DFT results

## (101) face of α-cristobalite SiO2 carrying 4.9 NH2 per nm², etch step (*O)3Si(NH2) + HF(g) → (*O)3SiF + NH3(g) (HF replacing NH2, with a neighbouring group of the surface as the proton's relay), simulation box with 1.63 nm² in-plane area
HSE06-D3(BJ)//r2SCAN+rVV10 results
remark: not checked against measurements; the surface is metastable, as it has a lower form
binding energy of the reactant to the surface (negative if bound): -0.66 eV
ΔE_rxn with reactants and products at infinite separation: -0.75 eV
E(adsorbed products) − E(separated reactants): -1.04 eV
E_des of the gaseous product: 0.29 eV